AsBa2BiHg [Cmc21] | SevenNet-l3i5+D3(BJ) (machine-learned potential) | bulk modulus 34 GPa
CoFeNi2Pt4 [I4/mmm] | EAM (force field) | bulk modulus 218 GPa